Calculated properties

Q: What does r²SCAN+rVV10 give for C12H8MoN2O4Zn [P21/m]?
A: The electrons per atom (filled shells, Mo 4d) is 3.5, the band centre from the valence band top (filled shells, Mo 4d) is -3.85 eV, the electrons per atom (filled shells, C 2p) is 2.8, the band centre from the valence band top (filled shells, C 2p) is -5.00 eV, the electrons per atom (filled shells, O 2p) is 4.9 and the band centre from the valence band top (filled shells, O 2p) is -2.22 eV.

Task: estimate the DFT (r2SCAN) result for LiCd2(SeO3)2(OH) [P21/c].
Answer: distance to the next valence band 0.00 eV

Task: estimate the r²SCAN shifted to the HSE06 gap result for CsGeH3 [Pnma].
Answer: onset of direct absorption at 1 per μm 3.50 eV, calculated onset above band gap 0.09 eV, onset of direct absorption at 10 per μm 3.86 eV, direct absorption at 589 nm 0.00 per μm and efficiency of an ideal solar cell 0.5 μm thick by direct absorption 1.2 %

Task: estimate the DFT (r2SCAN) result for Ti6GeSb2 [P-62m].
Answer: states at the Fermi level per eV per atom of its element (Ti 3d) 0.51, states at the Fermi level per eV per atom of its element (Ge 4s) 0.003, states at the Fermi level per eV per atom of its element (Ge 4p) 0.036, states at the Fermi level per eV per atom of its element (Sb 5s) 0.002 and states at the Fermi level per eV per atom of its element (Sb 5p) 0.036

Task: estimate the DFT (r2SCAN) result for Ta2InC [P63/mmc].
Answer: electrons per atom (filled shells, C 2p) 3.2 and band centre from the Fermi level (filled shells, C 2p) -5.42 eV

Task: estimate the hybrid DFT (HSE06) result for NaAgPdCl6 [P42nm].
Answer: calculated least direct gap 1.34 eV and calculated band gap with spin-orbit coupling 1.31 eV

Q: What does DFT (r2SCAN) give for Ti3NbSb [P-1]?
A: The states at the Fermi level is 0.70 per eV per atom.

Task: estimate the DFT (r2SCAN) result for YIrAs [I41md].
Answer: nearest neighbours (Ir–As) 2.41 Å and nearest neighbours (Y–As) 3.07 Å

Task: estimate the r²SCAN+U result for K2Mn2(P2O7)F2 [Pbcn].
Answer: nearest neighbours (P–O) 1.51 Å, nearest neighbours (Mn–F) 2.07 Å and nearest neighbours (K–F) 2.54 Å

Task: estimate the DFT (r2SCAN) result for WPd2Au [R-3m].
Answer: electrons per atom (filled shells, W 5d) 4.8, band centre from the Fermi level (filled shells, W 5d) -2.97 eV, electrons per atom (filled shells, Pd 4d) 9.2, band centre from the Fermi level (filled shells, Pd 4d) -3.19 eV, electrons per atom (filled shells, Au 5d) 9.7 and band centre from the Fermi level (filled shells, Au 5d) -4.44 eV

Q: What does DFT (r2SCAN) give for Ca2Pd6SiB [R-3m]?
A: The wavelength (dip in reflectance) is 700 nm and the reflectance (dip in reflectance) is 45 %.

Q: What does DFT (r2SCAN) give for V4AuGeC2 [P-6m2]?
A: The energy of formation is -0.48 eV/atom.